{"compound": "orthorhombic Pca2_1 ZrO2 doped with Ge on 6.25% of the cation sites, with uncompensated vacancies on 3.12% of the O sites", "system": "stress-free, one quasi-random Zr30Ge2O62 cell, single domain, axis 1 the long one and 3 along the polarization as counted from fluorite", "method": "r2SCAN", "remark": "not checked against measurements; functionals disagree widely", "piezoelectric constant e33 [C/m2]": -1.49}
{"compound": "monoclinic ZrO2", "space_group": "P21/c", "system": "Ge incorporated on the Zr sublattice, charge 0, atom: Zr with 7 O at 2.04 to 2.29 Å, 3.8 Å from the defect", "method": "r2SCAN ΔSCF", "remark": "such values missed their lab check, which had only other elements", "Zr 3d core-level shift relative to the perfect crystal [eV]": 0.22, "initial-state Zr 3d binding-energy shift with respect to the pristine crystal [eV]": 0.25, "final-state term of the Zr 3d CLS (referenced to the defect-free bulk) [eV]": -0.03}
{"compound": "non-crystalline InGaZnO4", "system": "Ga atom (bonded to 4 O; to 6 O without the defect; 2.35 Å from the defect) at an O vacancy holding one H (charge +1; as H on metal; the missing O was bonded to 3 In and 1 Ga; nearest metals In at 1.9 Å, In at 2.1 Å, Ga at 2.4 Å, In at 2.4 Å and Ga at 3.3 Å)", "method": "r2SCAN", "remark": "not checked against measurements; a learned potential made the glass; includes a lasting rearrangement of the glass; without the cell's charged background, about 0.2 eV higher per unit of positive charge; with the core hole its sign may differ", "initial-state gallium 1s core-electron binding energy minus its mean value in the film without defects [eV]": 0.12, "Ga 1s BE shift (initial state only, same atom, defective minus pristine) [eV]": 0.39}
{"compound": "diamond cubic Si", "space_group": "Fd-3m", "system": "interstitial C next to interstitial H, charge +1, Cs symmetry, local vibrational mode: the 6th highest of 7", "method": "r2SCAN", "¹²C→¹³C isotope shift of the harmonic frequency for the defect's C atom [cm⁻¹]": -1.9, "²⁸Si→³⁰Si isotope shift of the harmonic frequency for one Si atom 1.80 Å from the defect's C [cm⁻¹]": -6.3}
{"compound": "bare Mo(110) surface", "system": "MoCl5 adsorbed on a full inhibitor layer of methanethiol (bound by MeSH → CH3S* + ½ H2; 7.8 per nm²), 1.54 nm² cell", "method": "r2SCAN+rVV10", "remark": "the adsorbed precursor is ionized, so this holds only at about one per cell", "smallest separation between an Mo atom of the molecule and an H atom of an inhibitor [Å]": 2.66, "height of the precursor's Mo relative to the undisturbed layer's topmost non-H atom [Å]": 3.1, "net Bader charge on the adsorbed molecule [e]": -0.97}
{"compound": "an O vacancy in amorphous In-Ga-Zn oxide (In:Ga:Zn = 3:1:1)", "system": "168-atom sample no. 3", "method": "HSE06 (relaxed in HSE06) + transition-state theory with r2SCAN prefactors", "remark": "a learned potential made the glass; not checked against measurements; the highest saddle's energy is only estimated", "Ea of defect diffusion in charge state +2, 100–400 °C [eV]": 1.35, "log10 of the diffusion pre-exponential factor D0 in cm²/s, charge state +2, 100 to 400 °C": -1.3}
{"compound": "wurtzite ZnO", "system": "P incorporated on the Zn sublattice, charge +3, C3v symmetry, local vibrational mode: the 3rd highest of 3 found about its light atoms, mostly of atoms other than the defect's P", "method": "r2SCAN", "remark": "its lab check passed, but had no case like this; further local modes may be missing", "harmonic frequency [cm⁻¹]": 863}
{"compound": "baddeleyite-type HfO2", "system": "interstitial Rh atom, net spin 1 μB at charge 0 and 0 μB at charge -1", "method": "HSE06", "remark": "one charge is never the lowest (negative U); one vibration describes it poorly; the host also self-traps holes; such values missed their lab check", "PL band width W(0 K) for hole capture by the -1 state [eV]": 0.39}
{"compound": "amorphous Al2O3 with 7.2 OH/nm²", "system": "reaction Ta(NMe2)5 → Ta(NMe2)4* + NMe2* (Ta(NMe2)5 = pentakis(dimethylamido)tantalum), 1.11 nm² cell", "method": "rev-vdW-DF2//r2SCAN+rVV10", "remark": "r2SCAN+rVV10 missed its lab check on barriers; a higher saddle may lie on the way; a lower path may exist; crowded by its periodic images; one patch of a glass that a learned potential made; other bonds change too; the slab has a lower form", "transition-state energy relative to the separated reactants [eV]": 1.42}
{"compound": "amorphous oxide of Ga and Zn in the atomic ratio 1:5", "system": "Zn atom (neighbours O at 1.93, 1.98, 1.98 and 1.99 Å; nearest metal Zn at 2.89 Å; 4.16 Å from the defect) at interstitial H (charge 0; as H on metal; nearest metals Zn at 1.7 Å, Zn at 1.8 Å, Zn at 3.1 Å, Zn at 3.3 Å and Ga at 3.3 Å)", "method": "r2SCAN", "remark": "a learned potential made the glass; the structure isn't a minimum in HSE06; this form is never the stable one in HSE06", "s-like net spin within the atom's PAW radius [electrons]": -0.004, "p component of the local spin magnetization in the PAW sphere [electrons]": 0.001, "d-orbital spin population in the atom's PAW sphere [electrons]": 0.018}
{"compound": "Os on Mo's site in free-standing monolayer 2H-MoS2", "method": "HSE06", "remark": "such sites, shapes and spins missed their lab check", "net magnetic moment from spin at q = +2 [μB]": 0.0, "nearest-neighbor distance of the Os atom (to S) in the +2 charge state [Å]": 2.36, "Bader net charge on osmium in charge state +2 [e]": 0.60, "net magnetic moment from spin at q = +1 [μB]": 1, "nearest-neighbor distance of the Os atom (to S) in the +1 charge state [Å]": 2.33, "Bader net charge on osmium in charge state +1 [e]": 0.64}
{"compound": "the gas-phase ion-pair formation e⁻ + SiMe3(CF3) → SiMe3⁺ + CF3⁻ + e⁻", "method": "PBE0-D3(BJ)//ωB97X-D3(BJ)", "remark": "not checked against measurements", "thermodynamic threshold (T = 0 K) [eV]": 8.51}
{"compound": "α-cristobalite SiO2 (101) with silanol number αOH = 4.9 nm⁻² (single silanols)", "system": "Zr atom (in Cl2HOZr; bonded to O and 2 Cl, and to 2 O of the surface) of the adsorbed product of the step O-ZrCl3* + H2O → O-ZrCl2(OH)* + HCl (earlier: ZrCl4 binds at O-H and loses Cl as HCl), coverage 0.61 per nm²", "method": "r2SCAN ΔSCF on r2SCAN+rVV10 geometries", "remark": "its lab check passed, but had no case like this; its calibration, in a metal, may not carry over; the product may have lower forms; less sure for a transition metal in a compound", "Zr 3d5/2 binding energy (referenced to the vacuum level of the adsorbate-free surface, calibrated to one measured line) [eV]": 187.94}
{"compound": "an isolated pair of neutral Sn and I atoms", "system": "lowest electronic state found, head-on collision, by centre-of-mass energy", "method": "scalar-relativistic Hartree-Fock", "remark": "not checked against measurements", "minimum interatomic separation R_min in a collision at 1 eV [Å]": 2.185, "minimum interatomic separation R_min in a collision at 3 eV [Å]": 2.073, "minimum interatomic separation R_min in a collision at 10 eV [Å]": 1.859, "minimum interatomic separation R_min in a collision at 30 eV [Å]": 1.593, "minimum interatomic separation R_min in a collision at 100 eV [Å]": 1.275, "minimum interatomic separation R_min in a collision at 300 eV [Å]": 1.012}
{"compound": "the reaction HfNCl2* → HfCl2* + N* on Hf/N-terminated HfN(100)", "method": "RPBE//rev-vdW-DF2", "remark": "the program warned about an electronic state", "ETS − EIS, with the adsorbed reactant as initial state [eV]": 3.12}
{"compound": "the gas-phase dissociative electron attachment e⁻ + GeBr2I → GeBrI + Br⁻", "method": "B2GP-PLYP-D3(BJ)//ωB97X-D3(BJ)", "remark": "not checked against measurements", "thermodynamic threshold (T = 0 K) [eV]": -1.64}
{"compound": "intermediate in the gas-phase addition of BH3 to RuO4 to form RuH(O)3(BH2O)", "system": "singlet, with both the old and the new bonds", "method": "ωB97X-V", "additional inter-reactant Ru–B bond distance [Å]": 2.40, "order of the additional ruthenium-boron bond between the two reacting species from Mayer analysis": 0.21, "net Hirshfeld charge on the first reactant moiety [e]": 0.13}
{"compound": "the reaction AlH(CH3)2* → Al(CH3)2* + H* on Al/Ni-terminated NiAl(110) precovered with 12.8 Al per nm²", "system": "0.94 nm² cell", "method": "harmonic transition-state theory on rev-vdW-DF2", "remark": "this method missed its lab check on clean surfaces' barriers; the surface itself rearranges", "log10 k_fwd (s⁻¹) at 200 °C": 11.1, "log10 k_fwd (s⁻¹) at 300 °C": 11.5, "log10 k_fwd (s⁻¹) at 400 °C": 11.8, "base-10 logarithm of the reactive sticking coefficient at 300 °C": 0.0}
{"compound": "gaseous RhCp(C2H4)2", "system": "name: (cyclopentadienyl)bis(ethylene)rhodium", "method": "ωB97M-V//ωB97X-D3(BJ)", "remark": "the ion is at best metastable", "Rh 4d character of the added electron's orbital in the geometry-optimised anion [%]": 48, "C 2p character of the added electron's orbital in the geometry-optimised anion [%]": 46, "excess-electron orbital RMS radius (optimised anion) [Å]": 2.1}
{"compound": "zinc-blende Si0.5Ge0.5", "space_group": "F-43m", "system": "Si vacancy defect, an ordered alloy, net spin 2 μB at charge -2 and 1 μB at charge -3", "method": "r2SCAN", "remark": "the spin is unsure; one charge would lose its carrier to a band; such values missed their lab check", "Franck–Condon energy EFC in final charge state -2, from the ground-state geometry of initial charge state -3 [eV]": 0.08, "Huang–Rhys S of the final charge state -2 after a vertical transition at the geometry of charge state -3": 6.1, "1D effective phonon energy ħΩ, charge -2, -2/-3 CCD [meV]": 13, "Franck–Condon energy EFC in final charge state -3, from the ground-state geometry of initial charge state -2 [eV]": 0.07, "Huang–Rhys S of the final charge state -3 after a vertical transition at the geometry of charge state -2": 4.5, "1D effective phonon energy ħΩ, charge -3, -2/-3 CCD [meV]": 14}
{"compound": "gas-phase electron-impact dissociative ionization BiBr + e⁻ → Bi⁺ + Br + 2e⁻", "method": "PBE0-D3(BJ)//ωB97X-D3(BJ)", "remark": "not checked against measurements; an atom's spin-orbit lowering may be too small", "thermodynamic threshold (T = 0 K) [eV]": 10.08}
{"compound": "anatase (TiO2)", "system": "interstitial Ag atom", "method": "r2SCAN with HSE06 band edges", "remark": "a lower state may be missing", "ZPL of the conduction-band-to-defect transition (initial charge state +3) [eV]": 1.95, "lattice reorganization energy λ (e⁻ capture, initial q = +3) [eV]": 1.02, "average phonon energy for electron capture in charge state +3 [meV]": 69, "Huang–Rhys factor (lower bound) for electron capture in the +3 charge state": 14.8, "classical barrier for electron capture by multiphonon emission at a center of charge +3 [eV]": 0.21, "luminescence band width at 300 K for capture of an electron by the defect with charge +3 [eV]": 0.67}
{"compound": "vapor-phase Rh(NH2)(OAc)2 splitting into neutral Rh(NH2)(OAc) and OAc fragments", "method": "B2GP-PLYP-D3(BJ)//ωB97X-D3(BJ)", "remark": "not checked against measurements", "energy required to break the bond at T = 0 K [eV]": 3.29}
{"compound": "bare Ru(0001)", "system": "ordered monolayer of the phosphonic acid C12H24F3O3P (R-PO(OH)2 → RPO3H* + ½ H2, R = 12,12,12-trifluorododecyl), 3.97 molecules per nm², 1 per cell", "method": "BEEF-vdW on rev-vdW-DF2 geometries", "remark": "this kind of calculation missed its lab check; such changes were mostly too negative", "overlayer-induced change in work function ΔW [eV]": -1.29}
{"compound": "amorphous In-Ga-Zn oxide (In:Ga:Zn = 3:1:2)", "system": "O atom (bonded to 1 In, 1 Ga and 1 Zn; 3.87 Å from the defect) at an O vacancy holding one H (charge +1; as H on metal; the missing O was bonded to 3 In and 1 Zn; nearest metals Zn at 1.7 Å, In at 2.2 Å, In at 2.5 Å, In at 2.6 Å and In at 3.4 Å)", "method": "r2SCAN", "remark": "not checked against measurements; a learned potential made the glass; includes a lasting rearrangement of the glass; without the cell's charged background, about 0.2 eV higher per unit of positive charge; with the core hole its sign may differ", "initial-state oxygen 1s core-electron binding energy minus its mean value in the film without defects [eV]": -0.09, "O 1s BE shift (initial state only, same atom, defective minus pristine) [eV]": 0.14}
{"compound": "gaseous GeCl3", "system": "name: trichlorogermyl radical", "method": "B2GP-PLYP-D3(BJ)//ωB97X-D3(BJ)", "remark": "not checked against measurements", "vertical ionization energy [eV]": 9.59, "adiabatic ionisation energy [eV]": 8.46, "EA (vertical) [eV]": 2.86, "adiabatic electron affinity Eea [eV]": 3.81, "vertical detachment energy of the anion [eV]": 4.46}
{"compound": "4H-SiC", "system": "Si vacancy defect paired with F incorporated on the C sublattice, 4H polytype, charge +2, spin 3/2, on the hexagonal site of Si and the quasi-cubic site of C, about Cs symmetry, nucleus: C with 4 Si at 1.88 to 1.89 Å, 2.91 Å from the atom with the most spin, mean of 2 alike", "method": "PBEsol on HSE06 geometries", "remark": "a state with opposed spins is lower; not HSE06's ground state", "A_iso(¹³C) [MHz]": 5.59, "¹³C anisotropic hyperfine parameter b (A∥ = a + 2b) [MHz]": 1.71, "Voronoi spin population of the atom [electrons]": 0.050}
{"compound": "gaseous FeF(CO)4⁺", "system": "quintet, cation of: tetracarbonylfluoroiron", "method": "r2SCAN-D4//ωB97X-D3(BJ)", "remark": "a ground state's spin is unsure", "ΔE(quintet → singlet) excluding zero-point energy [eV]": -0.75, "spin-state splitting E_triplet − E_quintet (no ZPE) [eV]": -0.14}
{"compound": "an adlayer of PF3 on Al/Ir-terminated IrAl(110)", "system": "1.02 nm² cell", "method": "r2SCAN+rVV10//rev-vdW-DF2", "remark": "not checked against measurements; a forced packing, past saturation", "average binding energy per adsorbate at 6.8 per nm², with negative meaning bound [eV]": -1.50, "average binding energy per adsorbate at 7.8 per nm², with negative meaning bound [eV]": -0.69}
{"compound": "gaseous WBr4⁻", "system": "quartet, anion of: tungsten tetrabromide", "method": "B2GP-PLYP-D3(BJ)//ωB97X-D3(BJ)", "remark": "the doublet is spin-contaminated, so the true gap may differ much", "relative electronic energy of the doublet state (quartet = 0) [eV]": 0.38}
{"compound": "formation of [Pd(CH3N5)(OH)(H2O)2]⁺ from [Pd(H2O)4]²⁺ and CH2N5⁻ with release of H2O in aqueous solution", "system": "ligand, in any protonation state: 5-aminotetrazolate", "method": "PBE0-D3(BJ)/SMD//B3LYP-D4 with no outer waters", "remark": "the same calculation in ωB97M-V/SMD missed its lab check; the method's mean absolute error on like measurements is 8.8 log units", "log10 of the association constant at 25 °C": 21.2}
{"compound": "gaseous SiCl(OH)3", "system": "name: chlorotrihydroxysilane", "method": "B2GP-PLYP-D3(BJ)//ωB97X-D3(BJ)", "remark": "not checked against measurements; the ion is at best metastable", "EA_ad (anion is a loosely bound fragment complex) [eV]": -0.24, "negative-ion vertical detachment energy (ion made up of loosely held fragments) [eV]": 4.05}